Cr3Si-type Nb$_{3}$Sb | r²SCAN, from the optical spectrum | plasma energy of the free electrons 2.43 eV
La5Sn2Bi2 (space group Cmce) | r²SCAN, from the optical spectrum | plasma energy of the free electrons 1.51 eV
Nd4InTe3 (space group I4/mmm) | r²SCAN, from the optical spectrum | plasma energy of the free electrons 2.97 eV
AuRhCa$_{4}$ (space group C2/c) | r²SCAN, from the optical spectrum | plasma energy of the free electrons 2.74 eV